Calculated properties

crystal, theory, remark, reaction energy (each species adsorbed separately) [eV]
Mo((CH3)3CN)(N(CH3)2)* → Mo(N(CH3)2)* + (CH3)3CN* on the Mo(321) surface, rev-vdW-DF2, this method puts whole depositions too far uphill; a ligand is bound by another atom than usual, 0.09
the reaction SiH2Cl* → SiHCl* + H* on Ru(0001), RPBE//rev-vdW-DF2, not checked against measurements, -0.18